DFT results

Q: What does r2SCAN ΔSCF on r2SCAN+rVV10 geometries give for a surface Ru atom (bonded to O and 9 Ru, and to 2 C and Cr of the adsorbate; 0.9 Å below the adsorbate-free surface's top heavy atom) beside reacted Cr(CO)6 (split into C5CrO5 (on Ru) and CO (on Ru)) on (2×2)-O_hcp/Ru(0001) at θ_O = 0.25 (adsorbed at a surface density of 0.99 × 10¹⁴ per cm²) (remark: its lab check passed, but had no case like this; other products may be lower)?
A: The core-level Ru 3d5/2 binding energy (from the Fermi level, calibrated to one measured line) is 280.17 eV, the core-level Ru 3d5/2 binding-energy shift (relative to the substrate's own line) is 0.17 eV, the initial-state part of the Ru 3d5/2 shift (relative to the substrate's own line) is 0.17 eV and the final-state (screening) part of the Ru 3d5/2 shift (relative to the substrate's own line) is 0.00 eV.

Task: estimate the PBEsol ΔSCF on r2SCAN+rVV10 geometries result for a surface Ru atom (bonded to 6 Al and 4 Ru, and to I of the adsorbate; 0.1 Å above the adsorbate-free surface's top heavy atom; one of 2 alike) beside intact adsorbed SiH2I2 on clean (110)-oriented RuAl surface (adsorbed at a surface density of 1.00 × 10¹⁴ per cm²) (remark: its lab check passed, but had no case like this; its calibration, in a metal, may not carry over; at best metastable, as a reacted form is lower).
Answer: core-level Ru 3d5/2 binding energy (from the Fermi level, calibrated to one measured line) 278.80 eV